| compound | case | functional | remark | EB(Ga 2p3/2) (adsorbate-free surface E_vac = 0, calibrated to one experimental line) [eV] |
|---|---|---|---|---|
| hydroxylated (-111) surface of monoclinic HfO2 with 2.3 terminal and 2.3 bridging OH groups per nm² | Ga atom (in GaHO; bonded to O, and to 3 O of the surface) of the adsorbed product of the step O-H* + O-Ga(OH)2* → (O)2Ga(OH)* + H2O (earlier: GaMe3 binds at O-H and loses Me as CH4, then H2O replaces the grafted group's Me with OH, releasing CH4 (twice)), adsorbed at an areal density of 0.76/nm² | HSE06 ΔSCF on r2SCAN+rVV10 geometries | its lab check passed, but had no case like this; its calibration, in a metal, may not carry over; the product may have lower forms | 1123.07 |
| bare β-Ga2O3(010) | surface Ga atom (bonded to 4 O; 0.1 Å below the adsorbate-free surface's top heavy atom; one of 2 alike) beside reacted SiHMe3 (split into C3H9Si (on O) and H (on Ga)), coverage 0.73 per nm² | PBEsol ΔSCF on r2SCAN+rVV10 geometries | its lab check passed, but had no case like this; the surface is metastable, as it has a lower form; its calibration, in a metal, may not carry over; other products may be lower | 1122.99 |
| clean GaAs(110) | surface Ga atom (bonded to 3 As, and to F of the adsorbate; 0.3 Å below the adsorbate-free surface's top heavy atom) beside the adsorbed product of the step WF6 → WF5* + F*, adsorbed at an areal density of 0.74/nm² | HSE06 ΔSCF on r2SCAN+rVV10 geometries | its lab check passed, but had no case like this; its calibration, in a metal, may not carry over; the product may have lower forms; less sure, as electrons probably drifted into a level that the hole pulls down | 1121.86 |